First-principles data

According to ωB97M-V//ωB97X-D3(BJ), the gas-phase ligand exchange Cu(dmap)2 + Zn(C2H5)2 → Cu(C2H5)(dmap) + Zn(C2H5)(dmap) (dmap: 1-dimethylamino-2-propoxide) (remark: not checked against measurements) has a reaction enthalpy ΔHr (298 K) of 44.8 kJ/mol, a Gibbs free energy change for the reaction at 100 °C and 1 bar of 39.6 kJ/mol, a Gibbs free energy change for the reaction at 200 °C and 1 bar of 38.0 kJ/mol, a Gibbs free energy change for the reaction at 300 °C and 1 bar of 36.4 kJ/mol and a Gibbs free energy change for the reaction at 400 °C and 1 bar of 34.7 kJ/mol.
According to r²SCAN+rVV10, the reaction H(g) + NH2* → NH* + H2(g) (abstraction by a radical) at a surface C atom on otherwise H-terminated diamond (111) surface (H bonded to a neighbouring C, A = 0.88 nm² per cell) has a transition-state interatomic distance of the H–H bond made in the reaction of 0.93 Å, a transition-state interatomic distance of the N–H bond broken in the reaction of 1.27 Å and a lower bound on the imaginary vibrational wavenumber of the transition state of 1374 cm-1.
At the HSE06 level, S on O's site next to Zr on Hf's site in monoclinic HfO2 (P21/c) (charge -1, spin 1/2, on the O site with 3 Hf at a mean 2.08 Å, about C1 symmetry, nucleus: S with 3 Hf at 2.37 to 3.06 Å, 1 Zr at 2.40 Å and 2 O at 2.68 to 2.70 Å, part of the defect, 2.4 Å from the atom with the most spin) shows a ³³S quadrupolar coupling constant CQ of -7.51 MHz, a η of 0.12, a spin density integrated over the atom's Voronoi cell of 0.020 electrons, a spin-up minus spin-down s occupation in the atom's PAW sphere of -0.001 electrons, a p contribution to the site's PAW-sphere spin magnetisation of -0.005 electrons and an integrated d spin density inside the atomic PAW sphere of 0.005 electrons.
At the PBE0-D3(BJ)/SMD//B3LYP-D4 level, the aqueous cleavage of the Y-O bond of YCl2(H2O)-OY(OH)2(H2O) (a cluster model of Y2O3) by HCl (3 further explicit waters, etchant at 1 mol/L, its parts already together, a path on which the metal first binds the new group) (remark: this method missed its lab check; the change with temperature is unreliable; the metal has fewer neighbors than in many solids, so may react far more easily than its film; the metal may hold too few waters; ωB97M-V's barriers on metals are below measured ones; forms with a further bridge, which can be much lower, were left out) shows a log10(k_Eyring/s⁻¹) per bond at 80 °C with 1 mol/L pre-associated etchant of 6.0.
According to harmonic transition-state theory on RPBE//rev-vdW-DF2, the elementary step Rh(CF3C(O)CC(CF3)O)(ads) → Rh(ads) + CF3C(O)CC(CF3)O(ads) on the Rh(100) surface (remark: a bond is so stretched that an adsorbate may be little more than its pieces; a ligand is bound by another atom than usual) has a log10 k_fwd (s⁻¹) at 200 °C of 6.3, a log10 k_fwd (s⁻¹) at 300 °C of 7.4 and a log10 k_fwd (s⁻¹) at 400 °C of 8.2.
At the ωB97M-V/SMD//B3LYP-D4 level, the intermediate in the aqueous cleavage of the Si-C bond of Si(OH)3-CF3 (a cluster model of a low-k film, as made or after a plasma) by HF (3 further explicit waters, etchant at 1 mol/L, associative path; at this point: adduct) shows a Si-C WBO (bond to leaving group) of 0.59, a central Si atomic charge (IAO) of 1.79 e, an intrinsic atomic orbital (IAO) charge of the departing carbon of 0.54 e and a Si-F Wiberg bond order (new bond) of 0.49.
According to PBEsol, Nb self-diffusion along the Σ3 (111)[1-10] symmetric tilt grain boundary in bcc Nb (remark: the same calculation in r2SCAN missed its lab check; the interface's composition is only metastable; a lower structure of the clean boundary exists) has an Em^vac along [1-10] for Nb of 0.29 eV, an Em^vac along [11-2] for Nb of 0.29 eV, a Nb self-interstitial migration energy along [1-10] of 1.11 eV and a Nb self-interstitial migration energy along [11-2] of 1.11 eV.
At the PBEsol ΔSCF on r²SCAN+rVV10 geometries level, a C atom (in C9H17N2Zr; bonded to 3 H and N; C-N 1.47 Å; one of 2 alike) of the adsorbed product of the step O-H* + ZrCp(NMe2)3 → O-Zr(C5H5)(NMe2)2* + HNMe2 on hydroxylated monoclinic ZrO2(001), with 7.5 bridging OH per nm² (coverage 0.93 per nm²) (remark: its lab check passed, but had no case like this; the product may have lower forms) shows a C 1s binding energy (referenced to the vacuum level of the adsorbate-free surface, calibrated to one measured line) of 290.34 eV.
At the G0W0@ωB97X-D3(BJ)//ωB97X-D3(BJ) level, gaseous (CH2SiH3)2 (name: 1,4-disilabutane) shows a binding energy of the occupied level numbered 7 from the HOMO, degenerate sets counted once of 15.8 eV, a binding energy of the occupied level numbered 8 from the HOMO, degenerate sets counted once of 17.5 eV and a binding energy of the occupied level numbered 9 from the HOMO, degenerate sets counted once of 17.9 eV.
According to harmonic transition-state theory on rev-vdW-DF2, the decomposition of Co(CO)4* to Co(CO)3* + CO* on the (100) face of CoSi terminated by both cobalt and silicon and carrying 20.5 Co adatoms per square nanometer (slab area 1.17 × 10⁻¹⁴ cm² per cell) (remark: this method missed its lab check on clean surfaces' barriers; may be too fast, as any rise to the separated fragments isn't counted) has a base-10 logarithm of the reactive sticking coefficient at 300 °C of 0.0.
According to rev-vdW-DF2//r²SCAN+rVV10, the etch step (*O)2SiF2 + CF3(g) → (*O)SiF2• + *OCF3 (CF3• breaking the Si-O back bond, from the O side) on amorphous SiO2 with 4.1 F per nm² (at a site with one Si that starts bonded to F at 1.56, F at 1.58, O at 1.60 and O at 1.61 Å, whose 1.61 Å bond breaks, 1.45 nm² cell) (remark: r2SCAN+rVV10 missed its lab check on barriers; a lower path may exist; one patch of a glass that a learned potential made; one site of one small amorphous model; semilocal DFT tends to lower or remove radicals' barriers; the surface is metastable, as it has a lower form) has an energy barrier from the adsorbed reactants to the transition state of 2.18 eV, an E(TS) − E(separated reactants) of 1.95 eV, a backward barrier of 0.38 eV and an overall energy barrier (largest rise from any state to a later one) of 2.18 eV.
At the PBEsol on r²SCAN geometries level, an Y-for-Ni substitution in orthorhombic Ni2Si (dinickel silicide) (Pnma, no. 62) (most favorable crystallographically distinct site, rich conditions limited only by the pure elements or spontaneous vacancies, no other intermetallics or compounds included) (remark: not checked against measurements) shows a solution energy of Y under Ni-rich conditions, relative to bulk Y of 2.14 eV and a solution energy of Y under Si-rich conditions, relative to bulk Y of 1.20 eV.
At the r2SCAN level, He migration by the interstitial mechanism in Ta (P42/mnm) (at the highest saddle for diffusion along [001], He next to 5 Ta) shows an energy ħω of the lower of the two He modes transverse to the diffusion path (frozen lattice) of 53 meV and an upper local-mode energy ħω_⊥ of helium transverse to the path (frozen host) of 64 meV.
At the transition-state theory on rev-vdW-DF2//r²SCAN+rVV10 level, the reaction NH3 → NH2* + H* (dissociative adsorption) on clean copper (111) surface (slab model with a 0.88 nm² lateral cell) (remark: r2SCAN+rVV10 missed its lab check on barriers) shows a lg(r/s⁻¹) per free surface site, gas → TS, 1 Torr, 100 °C of -8.5, a lg(r/s⁻¹) per free surface site, gas → TS, 1 Torr, 200 °C of -6.1, a lg(r/s⁻¹) per free surface site, gas → TS, 1 Torr, 300 °C of -4.6, a lg(r/s⁻¹) per free surface site, gas → TS, 1 Torr, 400 °C of -3.4, a log10 of the surface reaction rate constant in s⁻¹, starting from the adsorbed state, at 100 °C of -6.7 and a log10 of the surface reaction rate constant in s⁻¹, starting from the adsorbed state, at 200 °C of -2.7.
According to LDA, Ruddlesden-Popper Ca4Ti3O10 ((001) film at 0% biaxial strain, space group P21/c) (remark: not checked against measurements; the Ruddlesden-Popper cell can't hold tilts that may lower it) has a calculated band gap of 2.43 eV.
At the TASK level, a Si vacancy near the interface of nitrided SiO2 on Si(110) (2.7 Å on the Si side of interface 1, site bonded to 4 Si atoms) (remark: one site in one model; a nearby site is lower; a lower state of another sort isn't counted; the defect moves or rebonds away from this site; includes a wider rearrangement of the stack; its rebonding leaves an atom further out short of a bond; the same calculation in HSE06 missed its lab check) shows an effective correlation energy U (negative for negative-U behavior), charge state -1 of -0.16 eV.
At the rev-vdW-DF2 level, the band of the bend of SiH bonded to Ge and two Si (2 modes per cell) at the reacting site after the step Ge2H6(g) → Ge2H5* + H* (at the two atoms of one dimer (bare Si and bare Ge)) on clean, 2×1-reconstructed (001) face of silicon (computational cell 2.4 nm² in area) (remark: not checked against measurements; the product may have lower forms) shows an IR intensity per cell from the dynamic dipole normal to the surface of 0.1 km/mol.
At the rev-vdW-DF2 level, the sublimation Al2(tBu)4(CH5N2)2(s) → Al2(tBu)4(CH5N2)2(g) (CH5N2 has SMILES CN[NH-]) (molecular solid in P21/c, primitive cell of 4 formula units, assumed to pack like the corresponding gallium compound) (remark: this method missed its lab check on differences between like compounds; this functional's sublimation energies depend on the pseudopotentials) shows an electronic sublimation energy (no vibrational corrections) of 145.1 kJ/mol, a latent heat of sublimation at 298 K, estimated by subtracting 2RT from the static energy of 140.2 kJ/mol, a rigid-molecule static sublimation energy (in-crystal molecular geometry) of 149.0 kJ/mol and a conformational energy change from the in-crystal to the relaxed gas-phase geometry of -3.8 kJ/mol.
At the r²SCAN+rVV10 level, the reaction Ca(Me2amd)2* → Ca vacancy + Ca(Me2amd)2(g) (Me2amd = N,N'-dimethylacetamidinate) at a top Ca atom (originally bonded to 7 F) on CaF2(111) (periodic surface cell, 1.52 nm² in area) (remark: not checked against measurements; a state may be metastable) shows an etch product desorption energy of 4.68 eV.
According to r2SCAN, interstitial C next to interstitial C in 4H-SiC (P63mc) (net spin 1 μB at charge +1 and 0 μB at charge 0) (remark: such values missed their lab check) has an emission bandwidth at 0 K for electron capture by a center of charge +1 of 0.46 eV.
At the PBEsol on r²SCAN geometries level, a W-for-Ni substitution in trigonal Al3Ni2 (P-3m1, no. 164) (remark: not checked against measurements) shows a W impurity formation energy, referenced to bulk W and bulk Ni of 3.81 eV.
According to r2SCAN, an O atom (bonded to 3 In; to 4 In without the defect; 2.70 Å from the defect) at an O vacancy holding one H (charge +1; as H on metal; the missing O was bonded to 3 In and 1 Ga; nearest metals In at 2.0 Å, In at 2.1 Å, Ga at 2.1 Å, In at 2.7 Å and Ga at 3.7 Å) in amorphous In-Ga oxide (In:Ga = 3:1) (remark: not checked against measurements; a learned potential made the glass; without the cell's charged background, about 0.2 eV higher per unit of positive charge; with the core hole its sign may differ) has an O 1s binding energy shift in the initial-state approximation, relative to the O mean in the pristine film of -0.15 eV and an O 1s binding energy shift in the initial-state approximation, relative to the same atom without the defect of 0.24 eV.
According to RPBE at r²SCAN's lattice, Ca on Y's site next to N on O's site in cubic Y2O3 (Ia-3) (charge +3, C1 symmetry, local vibrational mode: the 3rd highest of 3, mostly of atoms other than the defect's N) (remark: its lab check passed, but had no case like this) has a harmonic vibrational frequency of 668 cm-1.
At the HISS level, V_P close to the coherent In0.5Ga0.5P/GaAs(001) heterointerface, In0.5Ga0.5P strained to GaAs (3.5 Å from interface 1 on the In0.5Ga0.5P side, at a site with 2 Ga and 2 In nearest neighbours) (remark: one site in one model; includes a wider rearrangement of the stack; the same calculation in HSE06 missed its lab check) shows an effective correlation energy U (negative for negative-U behavior), charge state -1 of 0.34 eV.